[harmonic transition-state theory on optB88-vdW//rev-vdW-DF2] dissociation of adsorbed N2H4 into 2 adsorbed NH2 on Mo(321) at a Br precoverage of 6.3 nm⁻², 1.11 nm² surface supercell (remark: the same calculation in rev-vdW-DF2 missed its lab check on clean surfaces' barriers): log10 of the forward rate constant in s⁻¹ (200 °C) = 8.2, log10 of the forward rate constant in s⁻¹ (300 °C) = 9.1, log10 of the forward rate constant in s⁻¹ (400 °C) = 9.7, log10 of the backward rate constant in s⁻¹ (300 °C, per site at unit coverages) = -16.2
[harmonic transition-state theory on r²SCAN+rVV10//rev-vdW-DF2] the reaction cyclo[CH(SiH3)CHCHCHCH]* → cyclo[CH(SiH2)CHCHCHCH]* + H* on Si-terminated HfSi(210) (axes b < c < a) (remark: the same calculation in rev-vdW-DF2 missed its lab check on barriers; the saddle has no imaginary mode on a rigid slab): log10 of the forward rate constant in s⁻¹ (200 °C) = 9.9, log10 of the forward rate constant in s⁻¹ (300 °C) = 10.3, log10 of the forward rate constant in s⁻¹ (400 °C) = 10.5, log10 of the backward rate constant in s⁻¹ (300 °C, per site at unit coverages) = 11.7, log10 of the reaction probability per collision from the gas (300 °C) = 0.0
[harmonic transition-state theory on optB88-vdW//rev-vdW-DF2] reaction Co(iPr-amd)2* → Co(CH3CH(CH3)NC(CH2)NCH(CH3)CH3)(iPr-amd)* + H* on Si-terminated CoSi2(111) precovered with 4.0 CH3 per nm², 1.49 nm² cell, iPr-amd: N,N'-diisopropylacetamidinate (remark: the same calculation in rev-vdW-DF2 missed its lab check on clean surfaces' barriers; may be too fast, as any rise to the separated fragments isn't counted): log10 of the forward rate constant in s⁻¹ (200 °C) = 0.0, log10 of the forward rate constant in s⁻¹ (300 °C) = 2.1, log10 of the forward rate constant in s⁻¹ (400 °C) = 3.6, log10 of the reaction probability per collision from the gas (300 °C, if the layer doesn't block it) = -2.7
[harmonic transition-state theory on RPBE//rev-vdW-DF2] the reaction SiH3N(CH3)2* → N(CH3)2* + SiH3* on Si-terminated IrSi(011) (axes b < a < c) precovered with 7.6 Cl per nm², 1.57 nm² cell (remark: it may split as it lands; the layer rearranges into a higher form than its reference, and a lower one may exist; may be too fast, as any rise to the separated fragments isn't counted; the reactant is unbound in this method, so this means little): log10 of the forward rate constant in s⁻¹ (200 °C) = -28.1, log10 of the forward rate constant in s⁻¹ (300 °C) = -21.5, log10 of the forward rate constant in s⁻¹ (400 °C) = -16.8
[harmonic transition-state theory on optB88-vdW//rev-vdW-DF2] MoF5* → MoF4* + F* step on Si-terminated Mo3Si(110) at a CH3 precoverage of 5.9 nm⁻², 1.35 nm² surface supercell (remark: the same calculation in rev-vdW-DF2 missed its lab check on clean surfaces' barriers; the layer rearranges into a higher form than its reference, and a lower one may exist; the surface itself rearranges; may be too fast, as any rise to the separated fragments isn't counted; further bonds break past the saddle): log10 of the forward rate constant in s⁻¹ (200 °C) = 9.3, log10 of the forward rate constant in s⁻¹ (300 °C) = 10.0, log10 of the forward rate constant in s⁻¹ (400 °C) = 10.4
[harmonic transition-state theory on optB88-vdW//rev-vdW-DF2] the reaction Al(CH3CH(CH2)CH3)Cl2* → AlCl2* + CH3CH(CH2)CH3* on Al/Cu-terminated η2-CuAl(001) (axes b < c < a) (remark: the same calculation in rev-vdW-DF2 missed its lab check on barriers): log10 of the forward rate constant in s⁻¹ (200 °C) = 6.8, log10 of the forward rate constant in s⁻¹ (300 °C) = 7.9, log10 of the forward rate constant in s⁻¹ (400 °C) = 8.6, log10 of the backward rate constant in s⁻¹ (300 °C, per site at unit coverages) = 9.9, log10 of the reaction probability per collision from the gas (300 °C) = 0.0
[harmonic transition-state theory on optB88-vdW//rev-vdW-DF2] the reaction SiHCl* → SiCl* + H* on Si/Ti-terminated C54-TiSi2(131) (axes a < b < c) (remark: the same calculation in rev-vdW-DF2 missed its lab check on barriers; further bonds break past the saddle): log10 of the forward rate constant in s⁻¹ (200 °C) = 9.4, log10 of the forward rate constant in s⁻¹ (300 °C) = 10.1, log10 of the forward rate constant in s⁻¹ (400 °C) = 10.5, log10 of the backward rate constant in s⁻¹ (300 °C, per site at unit coverages) = 12.7
[harmonic transition-state theory on r²SCAN+rVV10//rev-vdW-DF2] the reaction RuCl4* → RuCl3* + Cl* on Ru/Si-terminated CsCl-type RuSi(110) precovered with 12.3 H per nm², 0.97 nm² cell (remark: the same calculation in rev-vdW-DF2 missed its lab check on clean surfaces' barriers; the surface itself rearranges; the layer rearranges into a higher form than its reference, and a lower one may exist; the saddle has no imaginary mode on a rigid slab; may be too fast, as any rise to the separated fragments isn't counted; may be bound too weakly, as this method favours another spin): log10 of the forward rate constant in s⁻¹ (200 °C) = 10.9, log10 of the forward rate constant in s⁻¹ (300 °C) = 11.3, log10 of the forward rate constant in s⁻¹ (400 °C) = 11.5
[harmonic transition-state theory on RPBE//rev-vdW-DF2] SiCl* + * → Cl* + Si* on Rh(100), with * a surface site: log10 of the forward rate constant in s⁻¹ (200 °C) = 2.1, log10 of the forward rate constant in s⁻¹ (300 °C) = 3.9, log10 of the forward rate constant in s⁻¹ (400 °C) = 5.2, log10 of the backward rate constant in s⁻¹ (300 °C, per site at unit coverages) = 5.8
[harmonic transition-state theory on rev-vdW-DF2] surface step Nb(CH3)3Cl2* + H* → Nb(CH3)2Cl2* + CH4* on the Si-terminated NbSi2(10-12) surface carrying 9.8 preadsorbed H per nm², 1.53 nm² surface supercell (remark: this method missed its lab check on clean surfaces' barriers; the layer rearranges into a higher form than its reference, and a lower one may exist; may be too fast, as any rise to the separated fragments isn't counted): log10 of the forward rate constant in s⁻¹ (200 °C, per site at unit coverages) = 8.2, log10 of the forward rate constant in s⁻¹ (300 °C, per site at unit coverages) = 9.2, log10 of the forward rate constant in s⁻¹ (400 °C, per site at unit coverages) = 9.8
[harmonic transition-state theory on r²SCAN+rVV10//rev-vdW-DF2] the reaction Si2H6* → 2 SiH3* on Co/Si-terminated CoSi(100) precovered with 3.2 Me-amd per nm², 1.56 nm² cell, Me-amd: N,N'-dimethylacetamidinate (remark: the same calculation in rev-vdW-DF2 missed its lab check on clean surfaces' barriers; it may split as it lands; the layer has a lower arrangement that the search missed; the saddle has no imaginary mode on a rigid slab; the slab's lower magnetic state isn't used): log10 of the forward rate constant in s⁻¹ (200 °C) = 8.5, log10 of the forward rate constant in s⁻¹ (300 °C) = 9.3, log10 of the forward rate constant in s⁻¹ (400 °C) = 9.8
[harmonic transition-state theory on r²SCAN+rVV10//rev-vdW-DF2] the reaction Ta((CH3)3CN)(N(CH3)2)* → Ta(N(CH3)2)* + (CH3)3CN* on Al-terminated Al3Ta(110) precovered with 17.2 Al per nm², 1.4 nm² cell (remark: the same calculation in rev-vdW-DF2 missed its lab check on clean surfaces' barriers; the surface itself rearranges; the barrier may be too high, as the path starts above the reactants' lowest state; the saddle has no imaginary mode on a rigid slab; a lower path, on which other bonds change too, may exist): log10 of the forward rate constant in s⁻¹ (200 °C) = 1.7, log10 of the forward rate constant in s⁻¹ (300 °C) = 3.6, log10 of the forward rate constant in s⁻¹ (400 °C) = 4.9
[harmonic transition-state theory on rev-vdW-DF2] surface reaction RuOF4_ads → RuOF3_ads + F_ads on Ru(0001) with 4.9 × 10¹⁴ cm⁻² of preadsorbed C2H5, 1.02 nm² surface supercell (remark: this method missed its lab check on clean surfaces' barriers; the layer has a lower arrangement that the search missed; the layer rearranges into a higher form than its reference, and a lower one may exist; the search may have missed a lower arrangement of the layer; the barrier may be far too high, as the top wasn't joined to the reactant; no saddle, as the path falls straight to the products; may be too fast, as any rise to the separated fragments isn't counted): log10 of the forward rate constant in s⁻¹ (200 °C) = 9.2, log10 of the forward rate constant in s⁻¹ (300 °C) = 9.8, log10 of the forward rate constant in s⁻¹ (400 °C) = 10.3
[harmonic transition-state theory on rev-vdW-DF2] *Al(CH3)F → *Al(CH3) + *F on the Al/Ru-terminated RuAl(110) facet (remark: this method missed its lab check on barriers): log10 of the forward rate constant in s⁻¹ (200 °C) = 8.6, log10 of the forward rate constant in s⁻¹ (300 °C) = 9.6, log10 of the forward rate constant in s⁻¹ (400 °C) = 10.2, log10 of the backward rate constant in s⁻¹ (300 °C, per site at unit coverages) = 13.0
[harmonic transition-state theory on rev-vdW-DF2] the reaction RhCl3* → RhCl2* + Cl* on Si-terminated MnP-type RhSi(011) (axes b < a < c) precovered with 8.2 I per nm², 1.58 nm² cell (remark: this method missed its lab check on clean surfaces' barriers; the layer rearranges into a higher form than its reference, and a lower one may exist; the saddle has no imaginary mode on a rigid slab; may be too fast, as any rise to the separated fragments isn't counted): log10 of the forward rate constant in s⁻¹ (200 °C) = 5.8, log10 of the forward rate constant in s⁻¹ (300 °C) = 7.1, log10 of the forward rate constant in s⁻¹ (400 °C) = 7.9
[harmonic transition-state theory on r²SCAN+rVV10//rev-vdW-DF2] CH3CH(CH2)CH3 transfer from adsorbed CpAl(CH3CH(CH2)CH3)2 to the Al/Co-terminated CoAl(110) surface to leave adsorbed CpAl(CH3CH(CH2)CH3) (remark: the same calculation in rev-vdW-DF2 missed its lab check on barriers; an adsorbate's ring lies on the surface, and has nearly left its metal; the slab's lower magnetic state isn't used): log10 of the forward rate constant in s⁻¹ (200 °C) = 8.4, log10 of the forward rate constant in s⁻¹ (300 °C) = 9.2, log10 of the forward rate constant in s⁻¹ (400 °C) = 9.7
[harmonic transition-state theory on optB88-vdW//rev-vdW-DF2] reaction HfH(cyclo[CCHCHCHCH])CpCl* → HfHCpCl* + cyclo[CCHCHCHCH]* on Hf/N-terminated HfN(100) (remark: the same calculation in rev-vdW-DF2 missed its lab check on barriers): log10 of the forward rate constant in s⁻¹ (200 °C) = -3.5, log10 of the forward rate constant in s⁻¹ (300 °C) = -0.6, log10 of the forward rate constant in s⁻¹ (400 °C) = 1.4, log10 of the backward rate constant in s⁻¹ (300 °C, per site at unit coverages) = 4.1
[harmonic transition-state theory on RPBE//rev-vdW-DF2] surface reaction CHNH* → HCN* + H* on aluminum-terminated D023-ZrAl3(110): log10 of the forward rate constant in s⁻¹ (200 °C) = 1.7, log10 of the forward rate constant in s⁻¹ (300 °C) = 3.8, log10 of the forward rate constant in s⁻¹ (400 °C) = 5.2, log10 of the backward rate constant in s⁻¹ (300 °C, per site at unit coverages) = 3.7
[harmonic transition-state theory on RPBE//rev-vdW-DF2] dissociation of adsorbed N2H4 into 2 adsorbed NH2 on Ir(111) at an acac precoverage of 3.1 nm⁻², 1.61 nm² cell, acac: acetylacetonate (remark: the layer rearranges into a higher form than its reference, and a lower one may exist; the layer has a lower arrangement that the search missed; the search may have missed a lower arrangement of the layer): log10 of the forward rate constant in s⁻¹ (200 °C) = 5.7, log10 of the forward rate constant in s⁻¹ (300 °C) = 7.1, log10 of the forward rate constant in s⁻¹ (400 °C) = 8.1
[harmonic transition-state theory on r²SCAN+rVV10//rev-vdW-DF2] Cu(CH3C(CH2)CH3)* ⟶ Cu* + CH3C(CH2)CH3* over the mixed Al/Cu termination of θ-phase CuAl2(101) (remark: the same calculation in rev-vdW-DF2 missed its lab check on barriers): log10 of the forward rate constant in s⁻¹ (200 °C) = 6.2, log10 of the forward rate constant in s⁻¹ (300 °C) = 7.2, log10 of the forward rate constant in s⁻¹ (400 °C) = 8.0, log10 of the backward rate constant in s⁻¹ (300 °C, per site at unit coverages) = 8.4
[harmonic transition-state theory on rev-vdW-DF2] CH3CCHC(CH2)O(ads) → CH2C(O)CHC(ads) + CH3(ads) on Ni2Al3(10-11) with Al termination (remark: this method missed its lab check on barriers): log10 of the forward rate constant in s⁻¹ (200 °C) = 3.4, log10 of the forward rate constant in s⁻¹ (300 °C) = 5.2, log10 of the forward rate constant in s⁻¹ (400 °C) = 6.4, log10 of the backward rate constant in s⁻¹ (300 °C, per site at unit coverages) = -3.5
[harmonic transition-state theory on optB88-vdW//rev-vdW-DF2] the reaction Ni(acac)* → Ni* + acac* on Ni/Si-terminated NiSi(111), acac: acetylacetonate (remark: the same calculation in rev-vdW-DF2 missed its lab check on barriers; no saddle was found on the path): log10 of the forward rate constant in s⁻¹ (200 °C) = 11.9, log10 of the forward rate constant in s⁻¹ (300 °C) = 12.2, log10 of the forward rate constant in s⁻¹ (400 °C) = 12.5, log10 of the backward rate constant in s⁻¹ (300 °C, per site at unit coverages) = 9.6
[harmonic transition-state theory on r²SCAN+rVV10//rev-vdW-DF2] the reaction W(CH3)6* → W(CH3)5* + CH3* on Si-terminated tetragonal WSi2(112) precovered with 4.8 CH3 per nm², 1.24 nm² cell (remark: the same calculation in rev-vdW-DF2 missed its lab check on clean surfaces' barriers; the layer rearranges into a higher form than its reference, and a lower one may exist; may be too fast, as any rise to the separated fragments isn't counted): log10 of the forward rate constant in s⁻¹ (200 °C) = -0.6, log10 of the forward rate constant in s⁻¹ (300 °C) = 1.7, log10 of the forward rate constant in s⁻¹ (400 °C) = 3.3, log10 of the reaction probability per collision from the gas (300 °C, if the layer doesn't block it) = -12.0
[harmonic transition-state theory on optB88-vdW//rev-vdW-DF2] H2* + Cl* → HCl* + H* step on the Al-terminated (100) facet of NiAl (remark: the same calculation in rev-vdW-DF2 missed its lab check on barriers; only an estimate, as no saddle converged; a reactant or product has no intact minimum): log10 of the forward rate constant in s⁻¹ (200 °C, per site at unit coverages) = -6.3, log10 of the forward rate constant in s⁻¹ (300 °C, per site at unit coverages) = -3.5, log10 of the forward rate constant in s⁻¹ (400 °C, per site at unit coverages) = -1.5